In9Ga3Se6TeS5 in P31m
functional: PBE+D3
remark: doubtful: it includes the strain energy of another functional's geometry
mixing enthalpy with respect to P3m1 In<sub>3</sub>GaSe<sub>2</sub>S<sub>2</sub> and P3m1 In<sub>3</sub>GaSe<sub>2</sub>Te<sub>2</sub>: -0.232 meV per atom